When gaseous Zn(OH)(hfac) (name: (hexafluoroacetylacetonato)(hydroxo)zinc) is calculated with binary-encounter-Bethe (BEB) theory on G0W0 levels//ωB97X-D3(BJ) (remark: not checked against measurements), the 12 eV total electron ionisation (EI) cross-section is 0.220 Å², the 15 eV total electron ionisation (EI) cross-section is 1.10 Å², the 20 eV total electron ionisation (EI) cross-section is 3.89 Å², the 30 eV total electron ionisation (EI) cross-section is 10.2 Å², the 50 eV total electron ionisation (EI) cross-section is 17.4 Å² and the 70 eV total electron ionisation (EI) cross-section is 20.4 Å².
We ran binary-encounter-Bethe (BEB) theory on G0W0 levels//ωB97X-D3(BJ) on gaseous ZrF3(NH2) (name: amidotrifluorozirconium) (remark: not checked against measurements) and found that its 12 eV total electron ionisation (EI) cross-section is 0.125 Å², its 15 eV total electron ionisation (EI) cross-section is 0.488 Å², its 20 eV total electron ionisation (EI) cross-section is 2.35 Å², its 30 eV total electron ionisation (EI) cross-section is 5.36 Å², its 50 eV total electron ionisation (EI) cross-section is 8.44 Å² and its 70 eV total electron ionisation (EI) cross-section is 9.67 Å².
When gaseous SnCl3Br (name: bromotrichlorotin) is calculated with binary-encounter-Bethe (BEB) theory on G0W0 levels//ωB97X-D3(BJ) (remark: not checked against measurements), the 12 eV total electron ionisation (EI) cross-section is 0.0722 Å², the 15 eV total electron ionisation (EI) cross-section is 2.33 Å², the 20 eV total electron ionisation (EI) cross-section is 6.84 Å², the 30 eV total electron ionisation (EI) cross-section is 12.6 Å², the 50 eV total electron ionisation (EI) cross-section is 16.7 Å² and the 70 eV total electron ionisation (EI) cross-section is 17.2 Å².
When gaseous Si(OEt)4 (name: tetraethoxysilane (TEOS)) is calculated with binary-encounter-Bethe (BEB) theory on G0W0 levels//ωB97X-D3(BJ) (remark: not checked against measurements), the 12 eV total electron ionisation (EI) cross-section is 0.536 Å², the 15 eV total electron ionisation (EI) cross-section is 3.22 Å², the 20 eV total electron ionisation (EI) cross-section is 10.2 Å², the 30 eV total electron ionisation (EI) cross-section is 21.0 Å², the 50 eV total electron ionisation (EI) cross-section is 30.5 Å² and the 70 eV total electron ionisation (EI) cross-section is 32.9 Å².